Computed values

Cd3ZnRu2Ti6 (I4mm) by AM05 (remark: doubtful: it includes the strain energy of another functional's geometry) → mixing enthalpy with respect to P4/mmm Ti3RuZn2 and P4/mmm Ti3RuCd2 15.74 meV/atom